compound; symmetry; case; method; remark; result
MoC; P-6m2, No. 187; F bound to the Mo vacancy, F coordinated by 5 Mo and 4 C, host C displaced from the lattice sites; DFT-r2SCAN; not checked against measurements; "binding energy of interstitial fluorine to the vacancy excluding ZPE (positive for attraction) 3.90 eV; vacancy trapping energy of interstitial fluorine with zero-point correction (positive when trapping is favorable) 3.96 eV"
Ta2C; P-3m1, No. 164; F bound to the Ta vacancy, F adjacent to 3 Ta; PBEsol on rescaled r2SCAN geometries; not checked against measurements; "binding energy of interstitial fluorine to the vacancy excluding ZPE (positive for attraction) 2.84 eV; energy released when the vacancy captures an interstitial F atom (positive if exothermic, with r²SCAN zero-point correction) 2.88 eV"